First-principles data

crystal & space group & system & theory & remark & result \\
\hline
Sc2Te3 & R-3 & (11-20) surface, 10.6 Å film & HSEsol & - & E$_{vac}$ − E$_{CBM}$ 4.74 eV \\
TaWMo$_{2}$P$_{4}$ & P3m1 & - & PET-OMat-S (machine-learned potential) & - & minimum optical phonon frequency ω$_{min}$ at the Γ point (imaginary modes negative) 103.7 cm⁻¹ \\
BaMgCu$_{2}$ & P6$_{3}$/mmc & (11$\bar{2}$0) surface, 9.0 Å thick film & HSE & doubtful: it includes the strain energy of another functional's geometry & surface energy γ 0.64 J/m^2 \\
Sc$_{3}$Pt$_{2}$Al & C2/m & cadmium atom occupying an aluminum lattice site, sublattice concentration 1/6 & GGA-PBEsol & - & DOS within ~0.4 eV of E$_{F}$ 0.618 states/eV per atom \\
Li$_{2}$AlGaSe$_{4}$ & Pc & - & MS1 & doubtful: it includes the strain energy of another functional's geometry & formation enthalpy -1.09 eV per atom \\
TaTcIrAl & F-43m & (110) surface, 10.9 Å film & HSE & - & calculated band gap 0.00 eV \\
Ca2MnO4 & Pbam & - & r²SCAN & - & conduction-band effective mass 1.28 m₀ \\
chalcopyrite CdSnP$_{2}$ & I$\bar{4}$2d & silicon atom occupying a tin lattice site, sublattice concentration 1/8 & r²SCAN & - & cell length a 5.905 Å; c lattice constant 11.44 Å; average of the 4 shortest interatomic distances from the doping site 2.278 Å; relative change in mean atomic volume -2.248 % \\
NbRu$_{2}$Ni & P4/mmm & tantalum atom occupying a niobium lattice site, sublattice concentration 1/8 & r2SCAN+SOC & doubtful: it includes the strain energy of another functional's geometry & ΔE$_{sub}$ -0.23 eV \\
Ca$_{2}$SnSiO$_{6}$ & C2/m & - & r2SCAN+D3(BJ)-ATM & - & orientationally averaged effective hole mass (harmonic average) 2.076 m₀; highest Gamma-point phonon wavenumber of the calculated cell 767.1 cm⁻¹ \\
5H-CaAlSi & P$\bar{6}$m2 & germanium atom occupying a silicon lattice site (site 3 of 3), sublattice concentration 1/20 & GGA-PBEsol & - & DOS within ~0.4 eV of E$_{F}$ 0.331 states/eV per atom \\
Ba$_{3}$Ta$_{2}$O$_{7}$ & I4/mmm & niobium atom occupying a tantalum lattice site, sublattice concentration 1/4 & r²SCAN & - & DOS within ~0.4 eV of E$_{F}$ 0.253 states/eV per atom \\